DFT results

Q: What does r2SCAN on HSE06 geometries give for W at the Hf position in HfO2 (space group No. 29) (charge 0, spin 1, about C1 symmetry, nucleus: O with 1 W at 2.09 Å and 3 Hf at 2.13 to 2.25 Å, 2.09 Å from the atom with the most spin) (remark: the electron may be partly the host's own; in a test radical the isotropic part was over 25% off the all-electron value)?
A: The ¹⁷O hyperfine coupling (Axx + Ayy + Azz)/3 is -2.33 MHz and the A_dip(¹⁷O) (A∥ = A_iso + 2A_dip) is 2.31 MHz.

Task: estimate the r2SCAN on HSE06 geometries result for Si at the La position neighboring the O vacancy in A-type La2O3 (charge 0, spin 1/2, on the O site with 4 La at a mean 2.39 Å, about Cs symmetry, nucleus: O with 4 La at 2.33 to 2.43 Å, 2.43 Å from the atom with the most spin, mean of 2 alike) (remark: this charge is never the stable one; in a test radical the isotropic part was over 25% off the all-electron value).
Answer: ¹⁷O hyperfine coupling (Axx + Ayy + Azz)/3 -4.53 MHz and A_dip(¹⁷O) (A∥ = A_iso + 2A_dip) -3.70 MHz

Q: What does DFT-HSE06 give for Al at the Ti position neighboring F at the O position in rutile TiO2 (space group No. 136) (charge +1, spin 1/2, about C1 symmetry, nucleus: O with 2 Ti at 1.87 to 2.03 Å and 1 Al at 1.93 Å, 2.66 Å from the atom with the most spin)?
A: The ¹⁷O hyperfine coupling (Axx + Ayy + Azz)/3 is -6.31 MHz, the A_dip(¹⁷O) (A∥ = A_iso + 2A_dip) is -5.27 MHz, the ¹⁷O quadrupolar coupling constant CQ is -2.04 MHz, the nuclear quadrupole coupling asymmetry η is 0.85, the atomic spin population (Voronoi partitioning) is 0.029 electrons and the local s-channel spin population (PAW-sphere projection) is 0.001 electrons.

Task: estimate the DD-PBE0 on HSE06 geometries result for Si on Al's site next to Si on Al's site in theta-Al2O3 (space group C2/m) (charge -1, spin 1/2, on the Al site with 4 O at a mean 1.77 Å and the Al site with 6 O at a mean 1.93 Å, about Cs symmetry, nucleus: O with 4 Al at 1.82 to 2.00 Å, 3.71 Å from the atom with the most spin, mean of 2 alike) (remark: this charge is never the stable one).
Answer: ¹⁷O hyperfine coupling (Axx + Ayy + Azz)/3 -31.9 MHz, A_dip(¹⁷O) (A∥ = A_iso + 2A_dip) -3.36 MHz, ¹⁷O quadrupolar coupling constant CQ -1.01 MHz and atomic spin population (Voronoi partitioning) 0.032 electrons

Task: estimate the DFT-HSE06 result for Sn at the Si position neighboring the Cu interstitial in alpha-quartz SiO2 (charge 0, spin 1/2, about C1 symmetry, nucleus: O with 1 Si at 1.59 Å and 1 Sn at 1.97 Å, 1.97 Å from the atom with the most spin) (remark: this charge is never the stable one).
Answer: ¹⁷O hyperfine coupling (Axx + Ayy + Azz)/3 -113 MHz, A_dip(¹⁷O) (A∥ = A_iso + 2A_dip) -23.5 MHz, ¹⁷O quadrupolar coupling constant CQ -4.34 MHz, nuclear quadrupole coupling asymmetry η 0.79, atomic spin population (Voronoi partitioning) 0.142 electrons and local s-channel spin population (PAW-sphere projection) 0.013 electrons

Q: What does DFT-HSE06 give for F at the O position neighboring the O vacancy in zircon-type HfSiO4 (charge 0, spin 1/2, about Cs symmetry, nucleus: O with 1 Si at 1.63 Å and 2 Hf at 2.12 to 2.25 Å, 3.03 Å from the atom with the most spin, mean of 2 alike) (remark: this charge is never the stable one)?
A: The ¹⁷O hyperfine coupling (Axx + Ayy + Azz)/3 is -28.6 MHz, the A_dip(¹⁷O) (A∥ = A_iso + 2A_dip) is -6.24 MHz, the atomic spin population (Voronoi partitioning) is 0.054 electrons, the local s-channel spin population (PAW-sphere projection) is 0.003 electrons and the integrated p spin density inside the atomic PAW sphere is 0.028 electrons.

Q: What does r2SCAN on HSE06 geometries give for Al at the Zr position neighboring Y at the Hf position in ordered Hf0.5Zr0.5O2 (space group No. 7) (polar orthorhombic phase, Hf and Zr in alternate (001) planes, charge -1, spin 1/2, about C1 symmetry, nucleus: O with 2 Zr at 2.02 to 2.26 Å and 1 Hf at 2.14 Å, 2.59 Å from the atom with the most spin) (remark: this charge is never the stable one; in a test radical the isotropic part was over 25% off the all-electron value)?
A: The ¹⁷O hyperfine coupling (Axx + Ayy + Azz)/3 is -18.4 MHz and the A_dip(¹⁷O) (A∥ = A_iso + 2A_dip) is -15.4 MHz.

Q: What does DD-PBE0 on HSE06 geometries give for Si at the Ge position neighboring the Ge vacancy in rutile GeO2 (space group No. 136) (charge -2, spin 1, about C1 symmetry, nucleus: O with 2 Ge at 1.77 to 1.78 Å, 2.91 Å from the atom with the most spin)?
A: The ¹⁷O hyperfine coupling (Axx + Ayy + Azz)/3 is -3.60 MHz, the A_dip(¹⁷O) (A∥ = A_iso + 2A_dip) is -1.63 MHz and the atomic spin population (Voronoi partitioning) is 0.018 electrons.

Task: estimate the r2SCAN on HSE06 geometries result for Pt on Zn's site in wurtzite ZnO (space group P63mc) (charge -1, spin 1/2, about Cs symmetry, nucleus: O with 3 Zn at 1.95 Å and 1 Pt at 2.29 Å, 2.29 Å from the atom with the most spin) (remark: in a test radical the isotropic part was over 25% off the all-electron value).
Answer: ¹⁷O hyperfine coupling (Axx + Ayy + Azz)/3 -113 MHz and A_dip(¹⁷O) (A∥ = A_iso + 2A_dip) -23.6 MHz

Q: What does DD-PBE0 on HSE06 geometries give for Ti at the Zr position neighboring the O vacancy in monoclinic ZrO2 (space group No. 14) (charge -1, spin 1/2, on the O site with 3 Zr at a mean 2.09 Å, about C1 symmetry, nucleus: O with 2 Zr at 2.03 to 2.05 Å and 1 Ti at 2.06 Å, 2.06 Å from the atom with the most spin)?
A: The ¹⁷O hyperfine coupling (Axx + Ayy + Azz)/3 is 4.77 MHz, the A_dip(¹⁷O) (A∥ = A_iso + 2A_dip) is -1.67 MHz, the ¹⁷O quadrupolar coupling constant CQ is 0.56 MHz and the atomic spin population (Voronoi partitioning) is 0.009 electrons.

Q: What does PBEsol on HSE06 geometries give for a N antisite on the O site neighboring an O antisite on the N site in Si2N2O (space group No. 36) (charge -1, spin 1/2, about C1 symmetry, nucleus: O with 2 Si at 1.62 Å, 3.5 Å from the atom with the most spin) (remark: this charge is never the stable one)?
A: The ¹⁷O hyperfine coupling (Axx + Ayy + Azz)/3 is -7.70 MHz, the A_dip(¹⁷O) (A∥ = A_iso + 2A_dip) is -1.31 MHz, the ¹⁷O quadrupolar coupling constant CQ is -5.14 MHz and the atomic spin population (Voronoi partitioning) is 0.038 electrons.

Task: estimate the DD-PBE0 on HSE06 geometries result for Zn at the Ga position neighboring the H interstitial in β-Ga2O3 (charge +1, spin 1/2, on the Ga site with 4 O at a mean 1.84 Å, about C1 symmetry, nucleus: O with 2 Ga at 1.91 to 2.04 Å and 1 Zn at 2.01 Å, with the most spin).
Answer: ¹⁷O hyperfine coupling (Axx + Ayy + Azz)/3 -68.9 MHz, A_dip(¹⁷O) (A∥ = A_iso + 2A_dip) -117 MHz, ¹⁷O quadrupolar coupling constant CQ -10.4 MHz and atomic spin population (Voronoi partitioning) 0.751 electrons

Task: estimate the DD-PBE0 on HSE06 geometries result for F on O's site next to Sc on Mg's site in MgO (space group Fm-3m) (charge +1, spin 1/2, about C2v symmetry, nucleus: O with 5 Mg at 2.10 to 2.17 Å and 1 Sc at 2.12 Å, 2.12 Å from the atom with the most spin, mean of 2 alike).
Answer: ¹⁷O hyperfine coupling (Axx + Ayy + Azz)/3 1.85 MHz, A_dip(¹⁷O) (A∥ = A_iso + 2A_dip) -0.54 MHz, ¹⁷O quadrupolar coupling constant CQ 0.88 MHz and atomic spin population (Voronoi partitioning) 0.002 electrons

Q: What does DD-PBE0 on HSE06 geometries give for O at the N position neighboring O at the N position in AlN (charge -1, spin 1/2, about C1 symmetry, nucleus: O with 3 Al at 1.79 to 1.85 Å, part of the defect, 3.8 Å from the atom with the most spin) (remark: this charge is never the stable one; rough, as it's sensitive to the k-mesh)?
A: The ¹⁷O hyperfine coupling (Axx + Ayy + Azz)/3 is -6.17 MHz and the A_dip(¹⁷O) (A∥ = A_iso + 2A_dip) is -0.14 MHz.

Task: estimate the DD-PBE0 on HSE06 geometries result for C on O's site in rutile SnO2 (space group P42/mnm) (charge +3, spin 1/2, about C1 symmetry, nucleus: O with 3 Sn at 2.04 to 2.06 Å, 2.67 Å from the atom with the most spin) (remark: this charge is never the stable one; a lower, rearranged state exists).
Answer: ¹⁷O hyperfine coupling (Axx + Ayy + Azz)/3 -19.9 MHz, A_dip(¹⁷O) (A∥ = A_iso + 2A_dip) -8.50 MHz, ¹⁷O quadrupolar coupling constant CQ 6.71 MHz and atomic spin population (Voronoi partitioning) 0.050 electrons

Q: What does DD-PBE0 on HSE06 geometries give for Mg at the Ti position neighboring the H interstitial in tetragonal TiSrO3 (space group No. 140) (charge 0, spin 1/2, about C1 symmetry, nucleus: O with 2 Ti at 1.95 to 1.98 Å and 3 Sr at 2.61 to 2.77 Å, 2.68 Å from the atom with the most spin) (remark: this charge is never the stable one; some of the distortion may be the host's own)?
A: The ¹⁷O hyperfine coupling (Axx + Ayy + Azz)/3 is -7.38 MHz, the A_dip(¹⁷O) (A∥ = A_iso + 2A_dip) is -10.1 MHz, the ¹⁷O quadrupolar coupling constant CQ is -1.41 MHz and the atomic spin population (Voronoi partitioning) is 0.059 electrons.

Q: What does DFT-HSE06 give for the H interstitial neighboring the H interstitial in cubic Y2O3 (space group No. 206) (charge +1, spin 1/2, about C1 symmetry, nucleus: O with 4 Y at 2.26 to 2.33 Å and 1 H at 2.40 Å, 2.4 Å from the atom with the most spin) (remark: this charge is never the stable one)?
A: The ¹⁷O hyperfine coupling (Axx + Ayy + Azz)/3 is -18.1 MHz, the A_dip(¹⁷O) (A∥ = A_iso + 2A_dip) is -11.9 MHz, the ¹⁷O quadrupolar coupling constant CQ is -1.27 MHz, the nuclear quadrupole coupling asymmetry η is 0.44, the atomic spin population (Voronoi partitioning) is 0.068 electrons and the local s-channel spin population (PAW-sphere projection) is 0.003 electrons.